First-principles data

[r2SCAN with HSE06 band edges] monoclinic Al₇BN₈ (space group Cm, monoclinic), Li in an interstitial position, atomically ordered alloy (remark: a lower state may be missing; the carriers may be the host's own; the host's gap may be too narrow): (+/0) charge transition level above the VBM = 3.88 eV, (+/0) charge transition level below the CBM = 1.21 eV
[r2SCAN+rVV10] amorphous WO3, reaction W-O + H2O → W-OH + H-O of one molecule with one W-O bond, at one 1.84 Å bond picked for a low product, with the attacked W bonded to 4 O, and the leaving O to 2 W at an angle of 122° to the bond (remark: not checked against measurements; a learned potential made the glass; other bonds change too; its cells are open ones, with large voids; the search is unsure in glasses with a metal): ΔE(free molecule + empty glass → pre-reaction complex) = -0.59 eV
[r2SCAN on r2SCAN+rVV10 geometries] (2×1)-reconstructed Si(100) surface with each dimer atom capped by one H, surface Si atom (bonded to 3 Si, and to C of the adsorbate; level with the adsorbate-free surface's top heavy atom) beside the adsorbed product of the step Si-H* + CoCp2 → Si-C5H5* + CoH(C5H5), 0.85 nm⁻² coverage (remark: the product may have lower forms): initial-state Bader charge of Si (no core hole) = 0.69 e, final-state Bader charge of Si, including the core-hole charge = -0.74 e
[DD-r2SCAN] HfO2 (space group Pca21), N on O's site next to Y on Hf's site, in its lowest form at each charge (remark: not checked against measurements): (+/0) charge transition level above the VBM = 2.39 eV, d(ET − EV)/dp, +1/0 level = -6 meV/GPa, shift per unit pressure of the (+1/0) trap depth measured from the conduction band edge, EC − ET = 18 meV/GPa